DFT results

Calculations on Rh4Cu2B3 (Amm2) with r2SCAN meta-GGA yield an elastic constant (C44) of 85.0 GPa, an elastic constant (C55) of 91.8 GPa and an elastic constant (C66) of 88.6 GPa.

With r2SCAN+rVV10, we obtain for C13H12O5 (P2_1, monoclinic) an electron density of states mass of 9.2 m_e, an effective density of conduction states at 300 K of 7e+20 per cm³, a distance to the next conduction band of 0.00 eV, a hole mass of 22 m_e, a hole density of states mass of 14 m_e and an effective density of valence states at 300 K of 1.4e+21 per cm³.

Calculations on In4PdCa (Pmma, orthorhombic) with r2SCAN meta-GGA yield a permittivity at 633 nm (ε1) of -19 and a permittivity at 633 nm (ε2) of 29.

With r2SCAN meta-GGA, we obtain for GaLi2BS4 (I-4, tetragonal) an electrons per atom (filled shells, Ga 4s) of 1.0, a band centre from the valence band top (filled shells, Ga 4s) of -7.26 eV, an electrons per atom (filled shells, Ga 4p) of 1.7, an electrons per atom (filled shells, B 2p) of 2.3, an electrons per atom (filled shells, S 3p) of 4.7 and a band centre from the valence band top (filled shells, S 3p) of -2.21 eV.

With r2SCAN meta-GGA, we obtain for SnMgHo (I4/mmm, tetragonal) a wavelength (dip in reflectance) of 690 nm and a reflectance (dip in reflectance) of 43 %.

Calculations on SnAu3Ba (I4mm, tetragonal) with r2SCAN meta-GGA yield a unscreened plasma energy of free electrons of 3.71 eV, a least unscreened plasma energy over polarisations of 3.41 eV, a lowest plasmon of 9.64 eV, a plasmonic quality −ε1/ε2 at 633 nm of 0.55, a sunlight absorbed by an opaque piece of 39 % and a daylight through a 10 nm film of 29 %.

Calculations on NaK3P2O6F2 (P-3m1, trigonal) with r2SCAN meta-GGA yield a mean Bader charge (K) of 0.88 e, a mean Bader charge (Na) of 0.90 e, a mean Bader charge (P) of 3.85 e, a mean Bader charge (O) of -1.58 e and a mean Bader charge (F) of -0.86 e.

With r2SCAN meta-GGA, we obtain for zinc aluminum selenide (ZnAl2Se4) (I-42m, tetragonal) a distance to the next valence band of 0.00 eV.

With r2SCAN meta-GGA, we obtain for Ga3Rh2Hf3 (P-62m, hexagonal) a states at Fermi level with spin-orbit coupling of 0.45 per eV per atom.

With r2SCAN meta-GGA, we obtain for ThCr2Si2-type Co2RbSe2 a nearest neighbours (Co–Se) of 2.44 Å and a nearest neighbours (Rb–Se) of 3.50 Å.

With r2SCAN meta-GGA, we obtain for InRuY (P2_1/m, monoclinic) an energy of formation of -0.41 eV/atom.

With r2SCAN+rVV10, we obtain for C10H10AgN3O5 (P-1, triclinic) a mean Bader basin volume (Ag) of 23.3 Å³, a mean Bader basin volume (C) of 9.9 Å³, a mean Bader basin volume (O) of 15.7 Å³, a mean Bader basin volume (N) of 10.3 Å³ and a mean Bader basin volume (H) of 5.0 Å³.

Calculations on CH6MnN10 (P2_1/c, monoclinic) with r2SCAN+rVV10 yield an elastic constant (C44) of 6.3 GPa, an elastic constant (C55) of 17.6 GPa, an elastic constant (C66) of 9.5 GPa, an elastic constant (C15) of -1.1 GPa, an elastic constant (C25) of 0.4 GPa and an elastic constant (C35) of -10.6 GPa.

Calculations on C13H11CuN3O5S (P1, triclinic) with r2SCAN+rVV10 yield an energy above hull of 383 meV/atom, a cohesive energy of 4.91 eV/atom and a density of 1.81 g/cm³.

Calculations on erbium trialuminide (ErAl3) (R-3m, rhombohedral) with r2SCAN meta-GGA yield a states at the Fermi level of 0.28 per eV per atom.

Calculations on Cr2LiK3O8 (P-3m1, trigonal) with r2SCAN meta-GGA yield a volume of 14.7 Å³/atom.